compound, symmetry, theory, formation energy per atom [eV/atom]
CaInSrTe₄Y, P2/m, r²SCAN, -1.6